monoclinic (P21/c) HfO2 with Al on 12.5% of the cation sites and compensating vacancies on 3.12% of the O sites, with the dopants filling adjacent cation planes in turn, normal to the polar phase's a axis, stress-free, Hf28Al4O62 cell
functional: r²SCAN
remark: not checked against measurements
direction-averaged optical permittivity: 4.35

the reaction SiClOC(CH3)(CHC(CH3)(O))* → acac* + SiCl* on Ni/Si-terminated NiSi(010) (axes b < a < c), acac: acetylacetonate
functional: harmonic transition-state theory on rev-vdW-DF2
remark: this method missed its lab check on barriers
log10 of the forward rate constant in s⁻¹ at 200 °C: 9.1
log10 of the forward rate constant in s⁻¹ at 300 °C: 9.9
log10 of the forward rate constant in s⁻¹ at 400 °C: 10.4
log10(k_rev/s⁻¹) at 300 °C, per site at unit coverages: 7.2

bare amorphous InGaZnO4, Ta atom (bonded to 5 Cl, and to O of the surface) of intact adsorbed TaCl5, coverage 0.86 per nm²
functional: PBEsol ΔSCF on r2SCAN+rVV10 geometries
remark: its lab check passed, but had no case like this; one small patch, and a learned potential made the glass; partly dissociated, with a bond stretched by over 18%; its calibration, in a metal, may not carry over; a bond of the surface opens; less sure, as electrons probably drifted into a level that the hole pulls down; less sure for a transition metal in a compound
Ta 4f7/2 binding energy (referenced to the vacuum level of the adsorbate-free surface, calibrated to one measured line): 32.11 eV

atomic H adsorbed on Ge(100)-(2×1), with one H on each dimer atom, 0.78 adsorbates per nm²
functional: r2SCAN+rVV10
remark: at best metastable, as a reacted form is lower in r2SCAN+rVV10; a bond of the surface opens
shortest H_ads–Ge_surf bond distance: 1.54 angstrom

cubic carbon in Fd-3m, cubic, substitutional Co atom, charge state +1, free-carrier scattering neglected, defect concentration 1 × 10²⁰ cm⁻³
functional: PBEsol (partly with r2SCAN force constants) + T-matrix and Boltzmann transport
remark: the same calculation in r2SCAN missed its lab check on dopants that give free carriers; from a small supercell, whose images affect the defect strongly
200 K lattice thermal conductivity: 1030 W m⁻¹ K⁻¹
400 K lattice thermal conductivity: 541 W m⁻¹ K⁻¹
600 K lattice thermal conductivity: 453 W m⁻¹ K⁻¹

gas-phase dissociative electron attachment e⁻ + WOCl4(NCMe) → WOCl3(NCMe) + Cl⁻, NCMe: acetonitrile
functional: r2SCAN-D4//ωB97X-D3(BJ)
remark: not checked against measurements
reaction threshold energy from thermochemistry at 0 K: -0.84 eV

rutile GeO2 in P42/mnm, C on O's site, neutral, 1e20 defects/cm³, averaged over directions
functional: r2SCAN + T-matrix and Boltzmann transport
remark: this method missed its lab check; the change in the bonds probably reaches beyond the atoms calculated
drop in κ_lat at T = 300 K: 13 %
increase in thermal resistivity at 300 K: 2.9 m K/kW

orthorhombic titanium disilicide in Fddd, orthorhombic, Ge randomly substituted for Si, Si-site fraction 9%, overall site fraction 6.2/100
functional: LDA on PBEsol geometries
electronic density of states at the Fermi energy, N(E_F): 0.39 states/(eV atom)

amorphous InGaZnO_x (In/Ga/Zn molar ratio 4/1/1), O atom (bonded to 2 In and 1 Ga; 2.40 Å from the defect) at an O vacancy holding two H (charge +2; as one H on metal and a hydroxyl; the missing O was bonded to 2 In, 1 Ga and 1 Zn; nearest metals In at 1.6 Å, Ga at 2.4 Å, In at 2.5 Å, Zn at 2.8 Å and In at 3.7 Å)
functional: HSE06 on r2SCAN geometries
remark: such values missed their lab check; a learned potential made the glass
NQCC C_Q for ¹⁷O: 6.39 MHz

single Mo adatom on W(110) with Si in a quarter of its top layer
functional: r2SCAN+rVV10
remark: this method missed its lab check on metal adatoms; the added element's arrangement is assumed
adatom binding energy relative to the free atom (negative = bound): -4.839 eV

amorphous In-Ga-Zn oxide (In:Ga:Zn = 3:1:2), In atom (with a share of the trapped electrons; neighbours O at 2.12, 2.15, 2.27 and 2.39 Å; nearest metal In at 2.96 Å; 1.67 Å from the defect) at an O vacancy (charge 0; the missing O was bonded to 2 In and 1 Ga; nearest metals In at 1.7 Å, In at 1.9 Å, Ga at 2.3 Å, In at 3.3 Å and In at 3.7 Å)
functional: HSE06 ΔSCF on r2SCAN geometries
remark: not checked against measurements; a learned potential made the glass; it may ionize in a larger cell
ΔBE(In 3d) relative to the In mean in the defect-free film: -0.71 eV

bare Rh(111), surface Rh atom (bonded to 9 Rh, and to Cl of the adsorbate; level with the adsorbate-free surface's top heavy atom; one of 3 alike) beside the adsorbed product of the step HfCl4 → HfCl3* + Cl*, coverage 1.01 per nm²
functional: r2SCAN ΔSCF on r2SCAN+rVV10 geometries
remark: its lab check passed, but had no case like this; the product may have lower forms
Rh 3d5/2 core-level binding energy (CLBE, Fermi-level reference, aligned to one measured peak): 306.89 eV
ΔBE(Rh 3d5/2) vs. the substrate peak: -0.33 eV
initial-state contribution to the substrate-referenced rhodium 3d5/2 binding-energy shift: -0.38 eV
screening component of the substrate-referenced rhodium 3d5/2 binding-energy shift: 0.05 eV